Task: estimate the rev-vdW-DF2 result for the band of the symmetric Mo-Cl stretch of Cl bonded to Mo (one mode per cell) at the reacting site before the step O-MoCl4* + NH3 → O-MoCl3(NH2)* + HCl (earlier: MoCl5 binds at O-H and loses Cl as HCl) on OH-terminated α-cristobalite SiO2(101) with 4.9 single Si-OH groups per nm² (supercell cross-section 1.6 nm²) (remark: such values missed their lab check in r2SCAN+rVV10).
Answer: harmonic wavenumber 392 cm-1

Task: estimate the PBEsol at r2SCAN's lattice result for C on O's site next to Si on Hf's site in HfZrO4 in Pc (polar orthorhombic phase, Hf and Zr in alternate (001) planes, charge +4, at a 4-fold site of O, C1 symmetry, local vibrational mode: the 3rd highest of 5, mainly a stretch of O-Si) (remark: its lab check passed, but had no case like this).
Answer: harmonic wavenumber 873 cm-1

Q: What does PBEsol at r2SCAN's lattice give for Si on Zr's site in monoclinic ZrO2 in P21/c (charge 0, C1 symmetry, local vibrational mode: the 3rd highest of 3) (remark: its lab check passed, but had no case like this; the structure may be metastable in r2SCAN; may lie within the host's longitudinal optical band)?
A: The harmonic wavenumber is 804 cm-1.

Task: estimate the DFT (PBEsol) result for the band of the C-C stretch of CH3 bonded to C (mixed with the rock of CH3 bonded to C; one mode per cell) at the reacting site after the step N-H* + Hf(NEtMe)4 → N-Hf(NEtMe)3* + HNEtMe on AlN(10-10) fully covered with Al–NH2 and N–H groups (one adsorbate per top-layer Al or N) (supercell cross-section 0.9 nm²) (remark: the product may have lower forms).
Answer: harmonic wavenumber 1033 cm-1